Computed values

Crystal & Symmetry & System & Theory & Remark & Hole mass (harmonic mean over directions) [m_e] \\
\hline
In$_{4}$Te$_{2}$SeS & P3m1 & (0001) biaxial strain, ε = -3% & LDA & - & 0.295 \\
YScAlN$_{3}$ & Imm2 & under an applied pressure of 4 GPa & PBE & - & 0.385 \\
rock salt strontium monoselenide & Fm$\bar{3}$m & (001) biaxial strain, ε = +1% & WC & - & 0.406 \\
BaPbSn$_{2}$O$_{6}$ & P4/mmm & - & PBE & doubtful & 1.488 \\